Calculated properties

Q: What does DFT (PBEsol) give for the (1 0 0) LaNiGeN surface (P4/nmm) (5.7 Å thick)?
A: The work function is 3.06 eV.